Computed values

r2SCAN+rVV10 predicts that monoclinic MoTa2SeS5 in Cm has a net magnetic moment of 0.00 μB per atom.